Simulation summary

* FeCuC5N6O (I4mm): DFT-HSE06 lattice parameter a 7.103 angstrom, lattice parameter c 11.03 angstrom, theoretical density 1.668 g cm⁻³, average distance from each atom to its closest neighbor 1.238 angstrom, longest N bond length in the first coordination shell 1.152 angstrom
* NiAs-type IrSn (P63/mmc), external pressure of 1.5 GPa: DFT-r2SCAN lattice parameter a 3.978 angstrom, lattice parameter c 5.619 angstrom, theoretical density 13.41 g cm⁻³, average distance from each atom to its closest neighbor 2.692 angstrom, smallest first-neighbour distance of tin 2.692 angstrom, longest Sn bond length in the first coordination shell 2.692 angstrom [experimental value: IrSn (NiAs type, P63/mmc) at ambient pressure: a = 3.988, c = 5.567 Å]